{"formula": "tetragonal ordered Ge₀.₂₅Si₀.₇₅", "sg": "P4̄m2, no. 115", "case": "Ir substituting for Ge, ordered alloy", "xc": "HSE06 hybrid DFT", "remark": "this method missed its lab check on levels", "0–0 transition energy for electron capture starting from charge state +1 [eV]": 0.48, "Franck-Condon shift dFC for capture of an electron by a center of charge +1 [eV]": 0.13, "average phonon energy for electron capture in charge state +1 [meV]": 32, "lower bound on the Huang–Rhys factor S for electron capture in charge state +1": 4.1, "classical energy barrier to non-radiative electron capture by the defect in charge state +1 [eV]": 0.23, "peak emission energy Eem for electron capture at charge +1 (if radiative) [eV]": 0.35}
{"formula": "amorphous Ga-Zn-O with Ga:Zn = 5:1", "case": "Ga atom (with a share of the trapped electrons; neighbours O at 1.85, 1.97 and 2.01 Å; nearest metal Ga at 2.58 Å; 1.45 Å from the defect) at an O vacancy (charge 0; the missing O was bonded to 3 Ga; nearest metals Ga at 1.4 Å, Ga at 1.5 Å, Ga at 2.1 Å, Ga at 3.2 Å and Ga at 3.3 Å)", "xc": "r2SCAN meta-GGA", "remark": "such values missed their lab check; a learned potential made the glass", "gallium-71 quadrupolar coupling C_Q [MHz]": -29.4, "electric field gradient asymmetry parameter": 0.26}
{"formula": "Pca2₁ HfO₂ with 6.25% Al on cation sites, compensated by vacancies on 1.56% of O sites", "case": "zero external stress, random alloy modelled by one Hf₃₀Al₂O₆₃ SQS", "xc": "GGA-PBEsol", "remark": "not checked against measurements", "a lattice parameter [Å]": 5.219, "unit-cell dimension along the b axis [Å]": 4.998, "unit-cell edge c [Å]": 5.031}
{"formula": "non-crystalline SiO₂ with 4.1 surface OH groups per square nanometer", "case": "(cyclopentadienyl)tris(dimethylamido)hafnium adsorbed on a full inhibitor layer of butylphosphonic acid (bound by BuPO3H2 + OH* → PC4H10O3* + H2O; 3.4 per nm²), less one molecule per cell,, slab cell with a surface area of 1.45 nm²", "xc": "HSE06-D3(BJ)//r2SCAN+rVV10", "remark": "not checked against measurements; one patch of a glass that a learned potential made; the slab has a lower form", "molecular adsorption energy (negative if bound) [eV]": -1.09}
{"formula": "[Bi(NH₃)₅(H₂O)₃]³⁺ + NH₃ ⇌ [Bi(NH₃)₆(H₂O)₂]³⁺ + H₂O in water", "xc": "ωB97M-V/SMD//B3LYP-D4 with 12 explicit outer waters", "remark": "this method missed its lab check; the method's mean absolute error on like measurements is 1.8 log units", "log₁₀ K_bind (25 °C)": 1.7, "ΔG° of reaction at 25 °C [kJ/mol]": -9.7}
{"formula": "MoCl₅ on fluorinated monoclinic HfO₂(1̄11) with 18.3 F/nm²", "case": "molecular adsorption, coverage 0.76 nm⁻²", "xc": "r2SCAN+rVV10", "remark": "the surface is metastable, as it has a lower form; a bond of the surface opens", "distortion energy of the surface on adsorption [eV]": 1.37, "adsorbate deformation energy [eV]": 0.81, "interaction energy of the strained adsorbate and surface in the distortion/interaction analysis [eV]": -3.11, "non-local van der Waals contribution to the adsorption energy [eV]": -0.60, "ΔE_ZPE on adsorption [eV]": 0.04, "highest-frequency harmonic mode of the adsorbate [1/cm]": 427}
{"formula": "MIM structure with a monoclinic HfO₂(010) dielectric and TiN(001) electrodes", "case": "added N atom (bonded to 4 Hf at 2.09 to 2.33 Å; 4.3 Å into the monoclinic HfO2(010) from the electrode's outer plane) at N on O's site (4.3 Å into the monoclinic HfO2(010) from the electrode's outer plane) in a stack", "xc": "PBEsol ΔSCF on r2SCAN geometries", "remark": "atoms' shifts narrowly missed their lab check; one small model of the interface; the stack has a lower, rebuilt form; includes a wider rearrangement of the stack", "N 1s BE (vs. EF, calibrated to one measured line) [eV]": 396.76, "N 1s binding energy shift with respect to the average peak position within the electrode without the defect [eV]": -0.50, "N 1s core-level shift in the initial-state approximation, relative to the average for atoms inside the electrode in the absence of the defect [eV]": -0.98, "final-state contribution to the N 1s core-level shift relative to the mean line inside the electrode without the defect [eV]": 0.48}
{"formula": "SiMe3(NMe2) adsorbed on bare RuO2(110)", "case": "coverage 0.85 per nm², intact", "xc": "vdW-DF2", "remark": "the same calculation in r2SCAN+rVV10 missed its lab check; at best metastable, as a reacted form is lower in r2SCAN+rVV10", "adsorption energy (negative if bound) [eV]": -1.36}
{"formula": "Gd substituting for Hf at the 180° domain wall on (100) in ferroelectric orthorhombic (Pca2_1) Hf₀.₅Zr₀.₅O₂", "case": "tetragonal pattern preserved, polar layers aligned, layered cation ordering alternating along c, charge state -1, defect at (0, 0, 0) in the nonpolar parent cell, one defect per 51 Å² of wall area", "xc": "LDA on r2SCAN+rVV10 geometries", "remark": "not checked against measurements; the two domains differ here, though by symmetry they shouldn't; uncorrected for its images' field, which can attract the wall", "absolute energy difference between the two domains [eV]": 0.029}
{"formula": "gas-phase dissociative electron attachment e⁻ + InMe2(CF3) → InMe(CF3)⁻ + CH3", "xc": "ωB97M-V//ωB97X-D3(BJ)", "remark": "not checked against measurements", "0 K thermochemical limit for the reaction [eV]": 0.67}
{"formula": "InGaZnO₄ in a low-density amorphous state at 4.75 g/cm³", "case": "O atom (bonded to 1 In, 1 Ga and 2 Zn at 1.90 to 2.23 Å), defect-free, melt-quenched sample 2", "xc": "HSE06 on r2SCAN geometries", "remark": "such values missed their lab check; a learned potential made the glass", "C_Q(¹⁷O) [MHz]": 2.06}
{"formula": "the gas-phase ion-pair formation e⁻ + SiH3(NEtMe) → SiH3⁻ + NEtMe⁺ (rearranged) + e⁻", "xc": "PBE0-D3(BJ)//ωB97X-D3(BJ)", "remark": "not checked against measurements", "0 K thermochemical limit for the reaction [eV]": 7.53}
{"formula": "Si₂₂C₂₂O₃₃H₆₆ model of organosilicate glass (SiCOH) with a methyl-to-silicon ratio of 1", "case": "one H2 molecule, deepest energy well in a single cell, centered 2.46 Å from the closest atom of the undisturbed matrix, with a closest H–H contact of 2.63 Å", "xc": "r2SCAN+rVV10", "remark": "not checked against measurements; the glass is a bond-switching model", "insertion energy (from the gas phase, negative when bound) [eV]": -0.11, "zero-point correction to the dissolution energy [eV]": 0.06}
{"formula": "bare (111) face of Cu", "case": "one impact of a neutral 5 eV H atom, incident along the normal, on a line that passes 0.71 Å from Cu at the top and 1.90 Å from Cu at the top, slab at 0 K", "xc": "r2SCAN molecular dynamics", "remark": "one trajectory, not a mean; leaves out the loss to the electrons, which may be larger", "H projectile depth at deepest penetration (from the topmost host atom, positive downward) [Å]": -0.31, "minimum projectile–Cu distance along the trajectory [Å]": 1.01}
{"formula": "N vacancy near the interface, SiO₂ on Si₃N₄", "case": "site in the amorphous Si₃N₄ film, 3.1 Å off interface 1, CN = 3 (Si)", "xc": "HISS", "remark": "one site in one model; a metastable level in HSE06; the glass itself may hold the carrier; the same calculation in HSE06 missed its lab check", "defect level (+3/+2) above EV of a-Si₃N₄ [eV]": 0.97, "defect level (+2/+1) above EV of a-Si₃N₄ [eV]": 0.75}
{"formula": "the gas-phase dissociative electron attachment e⁻ + Nb(NtBu)Cl3 → NbCl3⁻ + NtBu", "xc": "r2SCAN-D4//ωB97X-D3(BJ)", "remark": "not checked against measurements", "0 K thermochemical limit for the reaction [eV]": 3.56}